Computed values

Crystal  Space group  Case  Theory  Result
rhombohedral Al$_2$PAs  R3m  (11$\bar{2}$0) facet, d$_{slab}$ = 7.9 Å  DFT-LDA  ionization potential 5.73 eV
LuTlPI  -  sulfur-on-iodine substitution (SI) in a sheet, 25% S-doped  HSE06 hybrid DFT  calculated widest gap near the Fermi level 2.579 eV; calculated gap between filled and empty levels 0.000 eV
cubic CuGaAl  F$\bar{4}$3m  -  DFT (PBEsol)  volume 15.7 Å³/atom
orthorhombic YRe$_2$SiB  Cmcm  -  MACE-MPA-0 (machine-learned potential)  shear modulus (Hill average) 60.32 GPa; Young's modulus (Hill average) 162.0 GPa; highest zone-centre vibration of the computed cell 661.0 cm⁻¹; Poisson's ratio (Hill average) 0.343; longitudinal speed of sound in a polycrystal 4.967 km/s; transverse speed of sound in a polycrystal 2.429 km/s